Computed values

r2SCAN meta-GGA predicts that Ag3Ga (No. 221) (-1.6% (111) biaxial strain) has a volume of 16.7 Å³ per atom. DFT-LDA gives ZrSnSSe3 (No. 8) a lowest optical phonon at the zone centre (negative if imaginary) of 26.93 cm⁻¹.